First-principles data

| compound | symmetry | system | method | remark | result |
|---|---|---|---|---|---|
| rubidium tin trichloride (RbSnCl3) | R-3 | neutral vacant Rb site (Va_Rb), 30-site supercell | LDA | - | M_tot per cell 0.989 μ_B; largest on-site spin moment 0.174 μ_B |
| Zn2Si3O8 | C2/m | N substituting for O (site 1 of 4), 1 in 24 | PBEsol | - | M_tot per cell 1 μ_B; largest on-site spin moment 0.609 μ_B |
| Sb4Se3Te3 | - | Pb dopant on a Sb site (Pb_Sb) (site 2 of 4) in a sheet, on 1 of 8 sublattice sites | PBEsol | doubtful: the moment doesn't fit the electron count, so bands are partly filled on this k-mesh | M_tot per cell 0.773 μ_B; largest on-site spin moment 0.062 μ_B |
| AgSSeY | P21 | As dopant on a Se site (As_Se), on 1 of 8 sublattice sites | r²SCAN | doubtful | M_tot per cell 0.926 μ_B |
| Al2AsSb | Pm | Cd dopant on an Al site (Cd_Al) (site 5 of 6), doped with 8.33% cadmium | WC | doubtful | M_tot per cell 0.377 μ_B; largest on-site spin moment 0.041 μ_B |
| anti-B-sesquioxide-type magnesium nitride | C2/m | neutral vacant Mg site (Va_Mg) (site 4 of 5), 45-site supercell | r²SCAN | - | M_tot per cell 2 μ_B; largest on-site spin moment 0.452 μ_B |
| CZTSe (Cu2ZnSnSe4) | I-42m | Mo dopant on a Sn site (Mo_Sn), on 1 of 5 sublattice sites | LDA | - | M_tot per cell 1.932 μ_B; largest on-site spin moment 1.260 μ_B |
| wolframite-type nickel tungstate | - | Al dopant on a Ni site (Al_Ni), on 1 of 4 sublattice sites | r²SCAN+rVV10 | not the ground state | M_tot per cell 5 μ_B; largest on-site spin moment 1.565 μ_B |
| wurtzite AlN | P63mc | Ge substituting for N, 1 in 24 | DD-RSH-CAM | - | M_tot per cell 1 μ_B; largest on-site spin moment 0.350 μ_B |
| nickel oxalate (NiC2O4) | P21/c | neutral vacant C site (Va_C), 28-site supercell | r²SCAN | not the ground state | M_tot per cell 8 μ_B; largest on-site spin moment 1.708 μ_B |
| Y2CI2 | R-3m | neutral Y vacancy, 35-atom cell | r²SCAN+D3(BJ) | - | M_tot per cell 3 μ_B |
| AuFrSe | Cmcm | Hg dopant on an Au site (Hg_Au), doped with 12.5% mercury | r²SCAN | - | M_tot per cell 1 μ_B; largest on-site spin moment 0.216 μ_B |
| BaLiP | P-6m2 | neutral vacant Li site (Va_Li), 54-site supercell | PBEsol | doubtful | M_tot per cell 0.235 μ_B; largest on-site spin moment 0.032 μ_B |
| GaAl5P4As2 | Cm | neutral Ga-on-As antisite (next to 2 Al and 2 Ga), 36-atom cell | MS2 | doubtful: the moment doesn't fit the electron count, so bands are partly filled on this k-mesh | M_tot per cell 0.999 μ_B; largest on-site spin moment 0.189 μ_B |
| C6Cs2FeMgN6 | Fm-3m | B dopant on a C site (B_C), on 1 of 12 sublattice sites | PBEsol | - | M_tot per cell 1 μ_B; largest on-site spin moment 0.578 μ_B |
| Bi2ClInS4 | C2/m | Si dopant on a Bi site (Si_Bi), on 1 of 6 sublattice sites | r²SCAN | - | M_tot per cell 1 μ_B; largest on-site spin moment 0.295 μ_B |
| strontium dialuminate (SrAl4O7) | C2/c | As dopant on an O site (As_O) (site 1 of 4), on 1 of 28 sublattice sites | PBEsol | - | M_tot per cell 1 μ_B; largest on-site spin moment 0.314 μ_B |
| rock-salt AgCl | Fm-3m | Pt substituting for Ag, 1 in 16 | r²SCAN | - | M_tot per cell 1 μ_B; largest on-site spin moment 0.678 μ_B |
| NaCl-type gallium nitride | - | Nb dopant on a Ga site (Nb_Ga), on 1 of 27 sublattice sites | WC | doubtful: the moment doesn't fit the electron count, so bands are partly filled on this k-mesh | M_tot per cell 0.667 μ_B; largest on-site spin moment 0.459 μ_B |
| sillimanite (Al2O5Si) | - | Ge dopant on an Al site (Ge_Al) (6-fold site), on 1 of 8 sublattice sites | mBJ | doubtful | M_tot per cell 1 μ_B; largest on-site spin moment 0.440 μ_B |
| BiCuO2 | P-1 | Ni dopant on a Cu site (Ni_Cu) (site 2 of 2), on 1 of 6 sublattice sites | r²SCAN | - | M_tot per cell 1 μ_B; largest on-site spin moment 0.927 μ_B |
| HfSiO4 | I41/amd | Ir substituting for Si, 1 in 8 | PBEsol | - | M_tot per cell 1 μ_B; largest on-site spin moment 0.426 μ_B |
| Al2O3 | Pbcn | Ce substituting for Al, 1 in 16 | PBEsol | - | M_tot per cell 1 μ_B; largest on-site spin moment 0.856 μ_B |
| beryllium oxide (BeO) | P42/mnm | As dopant on an O site (As_O), on 1 of 16 sublattice sites | PBEsol | - | M_tot per cell 1 μ_B; largest on-site spin moment 0.249 μ_B |
| GaIrTiZn | F-43m | Sn dopant on a Ga site (Sn_Ga), on 1 of 8 sublattice sites | WC | doubtful | M_tot per cell 0.000 μ_B; largest on-site spin moment 0.000 μ_B |
| Al7AsP6 | Imm2 | neutral Al antisite on the P site (Al_P) (site 2 of 3), 28-site supercell | SCAN+rVV10 | doubtful: the moment doesn't fit the electron count, so bands are partly filled on this k-mesh | M_tot per cell 1.332 μ_B; largest on-site spin moment 0.117 μ_B |
| manganese gallate (MnGa2O4) | I-4 | Pb dopant on a Ga site (Pb_Ga) (site 2 of 2), on 1 of 10 sublattice sites | LDA+U | - | M_tot per cell 24 μ_B; largest on-site spin moment 4.577 μ_B |
| delafossite copper indium oxide | - | Mn dopant on an In site (Mn_In), on 1 of 7 sublattice sites | revPBE0 | - | M_tot per cell 4 μ_B; largest on-site spin moment 4.102 μ_B |
| 4M-yttrium fluoroselenide | - | P dopant on a Se site (P_Se) (site 1 of 4), doped with 6.25% phosphorus | RS-DDH | - | M_tot per cell 1 μ_B; largest on-site spin moment 0.312 μ_B |
| AlAs2In2P | P3m1 | neutral In antisite on the As site (In_As) (site 2 of 4), 48-site supercell | r²SCAN+D3(BJ)-ATM | doubtful | M_tot per cell 0.211 μ_B; largest on-site spin moment 0.029 μ_B |
| K2Li2O4Pb | C2/m | neutral interstitial F (F_i), 27-site supercell | SCAN+rVV10 | - | M_tot per cell 1 μ_B; largest on-site spin moment 0.628 μ_B |
| AsLi2NaO4 | Pmn21 | N dopant on an O site (N_O) (site 2 of 3), on 1 of 16 sublattice sites | r²SCAN+D3(BJ) | - | M_tot per cell 1 μ_B; largest on-site spin moment 0.634 μ_B |